Computed values

With r2SCAN molecular dynamics, we obtain for one impact of a neutral 25 eV Ar atom on α-cristobalite SiO2(101) with 2.4 –O–Si(CH₃)₃ and 2.4 OH per nm² (normal incidence, aimed 0.1 Å from the highest Si atom, on a line passing 0.87 Å from H 2.2 Å above the top and 1.28 Å from C 1.2 Å above the top, slab at 0 K, depth measured below the host's highest atom, negative above it) (remark: one trajectory, not a mean) a depth of the projectile at t = 1.2 fs of -5.09 angstrom, a depth of the projectile at t = 7.1 fs of -4.44 angstrom, a depth of the projectile at t = 13 fs of -3.79 angstrom, a depth of the projectile at t = 19 fs of -3.16 angstrom, a depth of the projectile at t = 26 fs of -2.49 angstrom and a depth of the projectile at t = 33.1 fs of -1.89 angstrom.